Calculated properties

BaSr₂Hg₄ (Immm)
functional: r2SCAN
energy of formation: -0.57 eV/atom

Li4NCl (R-3m), -1.5% biaxial strain in the (10-10) plane
functional: PBEsol
strain normal to the (10-10) plane: 0.712 %

C₄H₄O₂ (P2₁), +1% isotropic strain within the (001) plane
functional: rVV10
energy relative to the unstrained cell: 0.090 meV/atom
mean in-plane stress, positive in tension: 0.138 GPa

PbHgSe₂ (P3m1)
functional: PET-MAD-S 1.6 (machine-learned potential)
bulk modulus: 38 GPa